First-principles data

compound; symmetry; theory; remark; E_f [eV per atom]
O6SnSrTi2; R3, #146; MACE-MPA-0 (machine-learned potential); doubtful: it relaxed to a cell whose proportions differ from the given one's by over 8%; -2.82
Cu2O2SSb2Se; P4mm, #99; r²SCAN+D4; doubtful: it includes the strain energy of another functional's geometry; -0.71
Sc2PdAl4Ge2; I4/mmm; r2SCAN; -; -0.64
In5NiPd8; Amm2, #38; MACE-MPA-0 (machine-learned potential); -; -0.42
Cl6InLu; C2/m, #12; r²SCAN+D3(BJ); -; -2.01
CoHf4Ni3Si4; Pmm2, #25; vdW-DF2; doubtful: it includes the strain energy of another functional's geometry; -0.25
InSbTe3; Cmm2, #35; HSE06+D3(BJ); doubtful: it includes the strain energy of another functional's geometry; -0.19
Ca2O4Tc; I4/mmm, #139; MACE-MPA-0 (machine-learned potential); -; -2.41